DFT results

TiAl3-type VPt₃
functional: r²SCAN
density: 17.92 g/cm3
formation energy ΔE_cp relative to the most competing phases: -17 meV per atom
E_coh per atom: 5.95 eV per atom
total density of states (TDOS) at E_F: 0.72 per eV per atom

Mg₄HfTa₇N₁₂ (P3̄1m, no. 162)
functional: r²SCAN
magnetization M: 0.00 Bohr magnetons per atom

BaZn2O3 (Cmcm)
functional: HSE
calculated direct gap E_g^dir: 2.92 eV

PbAl₂Ge₂O₈ (P2₁/c, no. 14)
functional: r2SCAN+rVV10
E_form: -2.35 eV per atom